r2SCAN gives Rb<sub>2</sub>TiTeO<sub>6</sub> (R3) an electron band mass of 0.99 m_e.
r²SCAN+rVV10 gives C7H10NO6P (P-1) an electron band mass of 4.30 m_e.
r²SCAN+rVV10 predicts that InAsSe<sub>3</sub> (C2/m) has an electron band mass of 0.28 m_e.
r2SCAN predicts that RbTaN<sub>2</sub> (I-42d) has an electron band mass of 0.69 m_e.
r2SCAN gives K<sub>3</sub>Li<sub>2</sub>IO<sub>6</sub> (C2/m) an electron band mass of 0.57 m_e.
r²SCAN+rVV10 predicts that C<sub>22</sub>H<sub>16</sub>N<sub>2</sub>O<sub>8</sub> (P-1) has an electron band mass of 8.50 m_e.
r2SCAN gives Si<sub>3</sub>As<sub>4</sub> (P-43m) an electron band mass of 0.38 m_e.
r²SCAN+rVV10 gives BaSe<sub>2</sub> (I4/mmm) an electron band mass of 0.94 m_e.
r2SCAN gives Tl<sub>2</sub>OsO<sub>2</sub>F<sub>4</sub> (C2/m) an electron band mass of 1.80 m_e.
r²SCAN+rVV10 predicts that Tl<sub>3</sub>La<sub>2</sub>NpTe<sub>6</sub> (C2/m) has an electron band mass of 0.88 m_e.
r²SCAN+U gives Sr3V5O12 (I41/acd) an electron band mass of 21.00 m_e.
r2SCAN predicts that CsKSnO3 (Cmcm) has an electron band mass of 0.44 m_e.